* Si(100)-(2×1):H with one H on each dimer atom, etch step (*O)2(*SiH)SiF + HF(g) → (*O)2SiF2 + *SiH2 (HF breaking the Si-Si dimer bond; O inserted in two of its back bonds), 1.18 nm² surface cell: rev-vdW-DF2//r2SCAN+rVV10 (remark: r2SCAN+rVV10 missed its lab check on barriers) activation barrier (from the adsorbed state) 1.51 eV, transition-state energy (relative to the separated reactants) 1.26 eV, reverse barrier 3.08 eV
* methylated amorphous SiO2 (a model of SiOCH), with 2.8 Si-CH3 and 1.4 OH per nm², reaction OH* + CF3COOH → O2CCF3* + H2O, 1.45 nm² cell: r2SCAN+rVV10 (remark: this method missed its lab check on barriers; one patch of a glass that a learned potential made; the slab may have a lower form) activation barrier (from the adsorbed state) 1.01 eV, transition-state energy (relative to the separated reactants) 0.18 eV
* H-passivated Ge(001)-(2×1), reaction H* + H* → H2(g) (recombinative desorption) at the two atoms of one dimer (Ge-H and Ge-H), 2.56 nm² surface cell: HSE06-D3(BJ)//r2SCAN+rVV10 (remark: r2SCAN+rVV10 missed its lab check on barriers) activation barrier 2.20 eV, reverse barrier (from the adsorbed products) 0.88 eV
* β-Si3N4(0001) with surface group densities of 6.0 nm⁻² for NH2 and 6.0 nm⁻² for NH, etch step (*N)ZrF3 + H2O(g) → *NH + ZrF3(OH)(g) (H2O breaking the last Zr-N back bond; once the site has reacted with 2 HF; Zr in place of the reacting Si atom; the site also has a dative bond to *NH2), 1.50 nm² surface cell: HSE06-D3(BJ)//r2SCAN+rVV10 (remark: r2SCAN+rVV10 missed its lab check on barriers) activation barrier (from the adsorbed state) 0.60 eV, transition-state energy (relative to the separated reactants) 0.17 eV, reverse barrier (from the adsorbed products) 0.96 eV, overall barrier (largest rise from any state to a later one, desorption included) 1.80 eV
* bare amorphous Al2O3, ligand transfer O* + SiF4 → O-SiF3* + F*, which hands F to a top Al atom (originally bonded to 3 O), 1.11 nm² cell: r2SCAN+rVV10 (remark: not checked against measurements; one patch of a glass that a learned potential made; the saddle may be that of another motion) activation barrier (from the adsorbed state) 0.01 eV, transition-state energy (relative to the separated reactants) -2.13 eV, reverse barrier 0.03 eV, overall barrier (largest rise from any state to a later one) 0.01 eV
* bare Cu(111), etch step HF(g) → F (on 3 Cu) + H (on 3 Cu) (HF breaking its H-F bond), 0.88 nm² cell: r2SCAN+rVV10 (remark: not checked against measurements) activation barrier (from the adsorbed state) 0.78 eV, transition-state energy (relative to the separated reactants) 0.58 eV, reverse barrier 1.28 eV
* hydroxylated monoclinic HfO2(-111) surface with terminal and bridging OH densities of 2.3 and 2.3 nm⁻², respectively, reaction O-H* + O-HfBr3* → (O)2HfBr2* + HBr (later ligand exchange; following O-H* + HfBr4 → O-HfBr3* + HBr; the grafted Hf is bonded to two O and one OH of the surface), 1.31 nm² surface cell: RPBE//r2SCAN+rVV10 (remark: r2SCAN+rVV10 missed its lab check on barriers; a lower path may exist; other bonds change too; the saddle may be that of another motion) activation barrier 1.50 eV, reverse barrier (from the adsorbed products) 0.08 eV, overall barrier (largest rise from any state to a later one, desorption included) 1.50 eV
* Si0.5Ge0.5(100)-(2×1), with one H on each dimer atom, etch step F2(g) → 2 F (together on its neighbour Si), with the surface's Ge-Si and Si-H parted (the first reaction of F2 near the Ge-Si dimer bond of (*Si)2(*SiH)GeH), at a site where one Ge atom starts bonded to H at 1.54, Si at 2.40, Si at 2.41, Si at 2.44 Å, 1.22 nm² cell: r2SCAN+rVV10 (remark: this method missed its lab check on barriers; another bond may react more easily; no saddle was found; one random arrangement of the alloy) activation barrier (from the start of the path) 0.00 eV
* amorphous Ta2O5 film surface with an areal OH density of 4.7/nm², reaction [C5H7O2]* + Ru(EtCp)2 → EtCp* + [C5H7O2]Ru(EtCp)* (Ru(EtCp)2 = bis(ethylcyclopentadienyl)ruthenium) at a full inhibitor layer of acetylacetone (enol) (bound by Hacac + OH* → C5H7O2* + H2O; 3.1 per nm²), 1.27 nm² supercell: HSE06-D3(BJ)//r2SCAN+rVV10 (remark: not checked against measurements; a higher saddle may lie on the way; crowded by its periodic images; from a constrained structure, not a true saddle; one patch of a glass that a learned potential made; the constraint may raise the top; the slab has a lower form) activation barrier (from the adsorbed state) 4.62 eV
* Si(001)-(2×1) with spectator H adatoms and a single Ga atom buried directly below the reaction site, reaction Cl* + H* → HCl(g) (recombinative desorption) at the two atoms of one dimer (Si-Cl and Si-H), 2.36 nm² surface cell: rev-vdW-DF2//r2SCAN+rVV10 (remark: r2SCAN+rVV10 missed its lab check on barriers) activation barrier 2.15 eV, reverse barrier (from the adsorbed products) 0.08 eV, overall barrier (largest rise from any state to a later one, desorption included) 2.26 eV